DFT results

Within Boltzmann equation in PET-MAD, on a structure that the potential relaxed and DFT didn't, As4 Be1 Hg1 Si2 (#82) (temperature: 300) is found to have an average κL at room temperature (MLIP, BTE) of 11.11 W/(m K), a BTE-calculated κ_latt in the direction of easiest heat flow at room temperature (ML interatomic potential) of 11.77 W/(m K), a lowest directional lattice thermal conductivity at room temperature from the Boltzmann transport equation with a machine-learning interatomic potential of 9.80 W/(m K), a ratio of κL along the most conductive direction to that along the least conductive at room temperature (Boltzmann transport, ML interatomic potential) of 1.20, an average isotopically pure lattice thermal conductivity at room temperature (BTE, machine-learning potential) of 11.20 W/(m K) and an average phonon linewidth-to-frequency ratio at room temperature from the Boltzmann transport equation with a machine-learned interatomic potential of 0.58 %.